Calculated properties

formula & method & adsorption energy of the last O atoms [eV] & mean O adsorption energy [eV] \\
\hline
oxygen on Ru(0001), after 8 L of O2 at 400 K & the mean of r2SCAN and BEEF-vdW & -2.26 & -2.59 \\
oxygen on Pt(111), after 100 L of O2 at 300 K & PET-MAD (a learned potential) & -0.794 & -1.52 \\
oxygen adlayer formed by exposing Rh(111) to 30 langmuirs of O$_2$ at 300 K & r2SCAN (VASP) & -1.96 & -2.03 \\
oxygen adlayer formed by exposing Zr(0001) to 1 langmuirs of O$_2$ at 600 K & PET-MAD (a learned potential) & -7.05 & -7.13 \\
chemisorbed O on 1 ML Pd/Ru(0001) after dosing 100 L of O$_2$ at 300 K & BEEF-vdW (VASP) & -0.618 & -0.612 \\
oxygen adlayer formed by exposing Co(0001) to 3 langmuirs of O$_2$ at 350 K & r2SCAN (VASP) & -2.75 & -2.78 \\
oxygen adlayer formed by exposing W(110) to 10 langmuirs of O$_2$ at 300 K & BEEF-vdW (VASP) & -3.25 & -3.75 \\
chemisorbed O on 1 ML Rh/Ir(111) after dosing 1000 L of O$_2$ at 400 K & PET-MAD (a learned potential) & -1.63 & -2.42 \\
oxygen on a monolayer of Pt on Ru(0001), after 3 L of O2 at 400 K & PET-MAD (a learned potential) & -0.785 & -1.26 \\
oxygen adlayer formed by exposing Ir(111) to 1000 langmuirs of O$_2$ at 400 K & PET-MAD (a learned potential) & -2.13 & -2.43 \\
chemisorbed O on 1 ML Mo/W(110) after dosing 3 L of O$_2$ at 300 K & r2SCAN (VASP) & -4.48 & -4.37 \\
oxygen adlayer formed by exposing Pd(111) to 30 langmuirs of O$_2$ at 200 K & PET-MAD (a learned potential) & -0.945 & -1.72 \\